Compound; Method; Shortest distance across [Å]; Interface dipole [eV]
WC (10-10) [P-6m2]/Cu2ZnGeTe4 (001) [I-4] junction; r²SCAN+rVV10; 2.03; 0.29
Cr3C (010) [Pnma]/SiC (110) [F-43m] junction; r²SCAN+rVV10; 1.80; -0.14
TiB2 (10-12) [P6/mmm]/AgCd2GaS4 (100) [Pmn21] junction; r²SCAN+rVV10; 1.86; -1.24
Pnma SrRuO3(010) on F-43m GaAs(100); r²SCAN+rVV10; 1.83; 0.63